Calculations on GeH4 adsorbed on fluorinated monoclinic HfO2(001), with 7.6 bridging F per nm² (coverage 0.95 per nm², intact) with r2SCAN+rVV10 (remark: not checked against measurements; one of several forms of this termination; the surface is metastable, as it has a lower form) yield an adsorption energy (negative if bound) of -0.45 eV. Calculations on BCl3 at the mono-H-terminated Si(110) surface, one H per topmost Si (molecular adsorption, coverage 0.80 nm⁻²) with r2SCAN+rVV10 (remark: not checked against measurements) yield an adsorption energy (negative if bound) of -0.28 eV. Calculations on SiH4 on am-SiO2 with a surface Si-CH3 concentration of 4.1×10¹⁴ cm⁻² (molecular adsorption, coverage 0.69 nm⁻²) with rev-vdW-DF2//r2SCAN+rVV10 (remark: not checked against measurements; one small patch, and a learned potential made the glass) yield an adsorption energy (negative if bound) of -0.30 eV. Calculations on cyclo[C(CH2CH3)(SiH3)CHCHCHCH] adsorbed on Ni/Si-terminated NiSi(010) (axes b < a < c) with optB88-vdW//rev-vdW-DF2 (remark: the same calculation in rev-vdW-DF2 missed its lab check) yield an adsorption energy (negative if bound) of -2.50 eV and a formation energy (against CH4(g), SiH4(g) and H2(g)) of 4.68 eV.